Crystal & Space group & System & Functional & Remark & Result \\
\hline
La2MgNiO6 & R-3 & temperature: 300 & PBEsol & - & lattice thermal conductivity along the most conductive direction at room temperature from the Boltzmann transport equation with PBEsol 2.49 W/(m·K); average lattice thermal conductivity of the isotopically pure crystal at room temperature (BTE, PBEsol) 2.20 W/(m·K); proportion of heat-carrying phonon scattering caused by 4-phonon interactions at room temperature (Peierls-Boltzmann equation, DFT-PBEsol) 20.0 %; mean free path at which the normalised cumulative κph reaches 0.5 at room temperature in PBEsol BTE calculations 2.2 nm; lattice thermal conductivity along the a axis at room temperature from the Boltzmann transport equation with the PBEsol functional 2.02 W/(m·K); b-axis lattice thermal conductivity κ_lat at room temperature (PBEsol, phonon BTE) 2.02 W/(m·K) \\
spinel cobalt chromite & Fd3̄m, no. 227 & temperature: 300 & PBEsol & without scattering by spins & lattice thermal conductivity along the most conductive direction at room temperature from the Boltzmann transport equation with PBEsol 31.14 W/(m·K); average lattice thermal conductivity of the isotopically pure crystal at room temperature (BTE, PBEsol) 31.30 W/(m·K); lattice thermal conductivity along the a axis at room temperature from the Boltzmann transport equation with the PBEsol functional 31.14 W/(m·K); b-axis lattice thermal conductivity κ_lat at room temperature (PBEsol, phonon BTE) 31.14 W/(m·K); κL along the c axis at room temperature from the phonon BTE with PBEsol 31.14 W/(m·K) \\
lithium cyanamide & I4/mmm, no. 139 & temperature: 300, grain: 20 & PBEsol & - & lattice thermal conductivity along the most conductive direction at room temperature from the Boltzmann transport equation with PBEsol 14.41 W/(m·K); average lattice thermal conductivity of the isotopically pure crystal at room temperature (BTE, PBEsol) 14.16 W/(m·K); proportion of heat-carrying phonon scattering caused by 4-phonon interactions at room temperature (Peierls-Boltzmann equation, DFT-PBEsol) 34.4 %; mean free path at which the normalised cumulative κph reaches 0.5 at room temperature in PBEsol BTE calculations 22.7 nm; lattice thermal conductivity along the a axis at room temperature from the Boltzmann transport equation with the PBEsol functional 14.41 W/(m·K); b-axis lattice thermal conductivity κ_lat at room temperature (PBEsol, phonon BTE) 14.41 W/(m·K) \\
Cr₃ScMg₂S₈ & R3̄m, no. 166 & temperature: 300 & PBEsol & without scattering by spins & lattice thermal conductivity along the most conductive direction at room temperature from the Boltzmann transport equation with PBEsol 11.81 W/(m·K); average lattice thermal conductivity of the isotopically pure crystal at room temperature (BTE, PBEsol) 11.75 W/(m·K); lattice thermal conductivity along the a axis at room temperature from the Boltzmann transport equation with the PBEsol functional 11.57 W/(m·K); b-axis lattice thermal conductivity κ_lat at room temperature (PBEsol, phonon BTE) 11.57 W/(m·K); κL along the c axis at room temperature from the phonon BTE with PBEsol 11.81 W/(m·K) \\
SnCdAg₂Te₃Se & Cm, no. 8 & temperature: 300 & PBEsol & without scattering by electrons & lattice thermal conductivity along the most conductive direction at room temperature from the Boltzmann transport equation with PBEsol 1.34 W/(m·K); average lattice thermal conductivity of the isotopically pure crystal at room temperature (BTE, PBEsol) 1.31 W/(m·K); lattice thermal conductivity along the a axis at room temperature from the Boltzmann transport equation with the PBEsol functional 1.34 W/(m·K); b-axis lattice thermal conductivity κ_lat at room temperature (PBEsol, phonon BTE) 1.34 W/(m·K); κL along the c axis at room temperature from the phonon BTE with PBEsol 1.27 W/(m·K) \\
Zn₃SeS₂ & Cc, no. 9 & temperature: 300 & PBEsol & - & lattice thermal conductivity along the most conductive direction at room temperature from the Boltzmann transport equation with PBEsol 18.82 W/(m·K); average lattice thermal conductivity of the isotopically pure crystal at room temperature (BTE, PBEsol) 18.32 W/(m·K); proportion of heat-carrying phonon scattering caused by 4-phonon interactions at room temperature (Peierls-Boltzmann equation, DFT-PBEsol) 16.6 %; mean free path at which the normalised cumulative κph reaches 0.5 at room temperature in PBEsol BTE calculations 237.1 nm; lattice thermal conductivity along the a axis at room temperature from the Boltzmann transport equation with the PBEsol functional 18.32 W/(m·K); b-axis lattice thermal conductivity κ_lat at room temperature (PBEsol, phonon BTE) 15.93 W/(m·K) \\
SnGaCuS₄ & I4̄, no. 82 & temperature: 300 & PBEsol & - & lattice thermal conductivity along the most conductive direction at room temperature from the Boltzmann transport equation with PBEsol 11.16 W/(m·K); average lattice thermal conductivity of the isotopically pure crystal at room temperature (BTE, PBEsol) 9.37 W/(m·K); proportion of heat-carrying phonon scattering caused by 4-phonon interactions at room temperature (Peierls-Boltzmann equation, DFT-PBEsol) 15.3 %; mean free path at which the normalised cumulative κph reaches 0.5 at room temperature in PBEsol BTE calculations 118.5 nm; lattice thermal conductivity along the a axis at room temperature from the Boltzmann transport equation with the PBEsol functional 8.10 W/(m·K); b-axis lattice thermal conductivity κ_lat at room temperature (PBEsol, phonon BTE) 8.10 W/(m·K) \\
hexagonal yttrium oxysulfide & P3̄m1, no. 164 & temperature: 300 & PBEsol & - & lattice thermal conductivity along the most conductive direction at room temperature from the Boltzmann transport equation with PBEsol 17.62 W/(m·K); average lattice thermal conductivity of the isotopically pure crystal at room temperature (BTE, PBEsol) 15.83 W/(m·K); proportion of heat-carrying phonon scattering caused by 4-phonon interactions at room temperature (Peierls-Boltzmann equation, DFT-PBEsol) 3.5 %; mean free path at which the normalised cumulative κph reaches 0.5 at room temperature in PBEsol BTE calculations 60.0 nm; lattice thermal conductivity along the a axis at room temperature from the Boltzmann transport equation with the PBEsol functional 17.62 W/(m·K); b-axis lattice thermal conductivity κ_lat at room temperature (PBEsol, phonon BTE) 17.62 W/(m·K) \\
ZnAlSbTe & R3m & temperature: 300 & PBEsol & - & lattice thermal conductivity along the most conductive direction at room temperature from the Boltzmann transport equation with PBEsol 14.20 W/(m·K); average lattice thermal conductivity of the isotopically pure crystal at room temperature (BTE, PBEsol) 14.33 W/(m·K); proportion of heat-carrying phonon scattering caused by 4-phonon interactions at room temperature (Peierls-Boltzmann equation, DFT-PBEsol) 17.1 %; mean free path at which the normalised cumulative κph reaches 0.5 at room temperature in PBEsol BTE calculations 118.3 nm; lattice thermal conductivity along the a axis at room temperature from the Boltzmann transport equation with the PBEsol functional 14.20 W/(m·K); b-axis lattice thermal conductivity κ_lat at room temperature (PBEsol, phonon BTE) 14.20 W/(m·K) \\
ZnAg₂SiTe₄ & I4̄2m, no. 121 & temperature: 300 & PBEsol & without scattering by electrons & lattice thermal conductivity along the most conductive direction at room temperature from the Boltzmann transport equation with PBEsol 1.80 W/(m·K); average lattice thermal conductivity of the isotopically pure crystal at room temperature (BTE, PBEsol) 1.66 W/(m·K); lattice thermal conductivity along the a axis at room temperature from the Boltzmann transport equation with the PBEsol functional 1.80 W/(m·K); b-axis lattice thermal conductivity κ_lat at room temperature (PBEsol, phonon BTE) 1.80 W/(m·K); κL along the c axis at room temperature from the phonon BTE with PBEsol 1.34 W/(m·K) \\
InZn₂AgTe₄ & I4̄2m, no. 121 & temperature: 300 & PBEsol & - & lattice thermal conductivity along the most conductive direction at room temperature from the Boltzmann transport equation with PBEsol 4.41 W/(m·K); average lattice thermal conductivity of the isotopically pure crystal at room temperature (BTE, PBEsol) 4.37 W/(m·K); proportion of heat-carrying phonon scattering caused by 4-phonon interactions at room temperature (Peierls-Boltzmann equation, DFT-PBEsol) 23.0 %; mean free path at which the normalised cumulative κph reaches 0.5 at room temperature in PBEsol BTE calculations 129.6 nm; lattice thermal conductivity along the a axis at room temperature from the Boltzmann transport equation with the PBEsol functional 4.41 W/(m·K); b-axis lattice thermal conductivity κ_lat at room temperature (PBEsol, phonon BTE) 4.41 W/(m·K) \\
Ba3Ta4O12 & Im-3m & temperature: 300 & PBEsol & without scattering by electrons; metallic, and in good metals electrons carry most of the heat; the lattice part leaves out scattering by electrons, so may be too high & lattice thermal conductivity along the most conductive direction at room temperature from the Boltzmann transport equation with PBEsol 11.39 W/(m·K); average lattice thermal conductivity of the isotopically pure crystal at room temperature (BTE, PBEsol) 11.43 W/(m·K); lattice thermal conductivity along the a axis at room temperature from the Boltzmann transport equation with the PBEsol functional 11.39 W/(m·K); b-axis lattice thermal conductivity κ_lat at room temperature (PBEsol, phonon BTE) 11.39 W/(m·K); κL along the c axis at room temperature from the phonon BTE with PBEsol 11.39 W/(m·K) \\